Computed values

crystal & space group & functional & result \\
\hline
AgBSe2 & I-42d & DFT (r2SCAN) & mean atomic volume 19.1 A^3/atom \\
Bi2IrLiO6 & R3 & hybrid DFT (HSE06) & density of electronic states g(E) within roughly 0.4 eV on either side of the Fermi level 0.300 states/eV per atom \\